tetragonal GeNi6Zn (P4/mmm) by MACE-MPA-0 (machine-learned potential) => energy of mixing from Ni3Ge and Ni3Zn in the Pm-3m structure -12.47 meV/atom
hexagonal Cu4Si2Ti3 (P-62m), (10-10)-oriented surface, 20.9 Å thick by HSE06 (remark: doubtful: it includes the strain energy of another functional's geometry) => surface energy 2.4 J/m²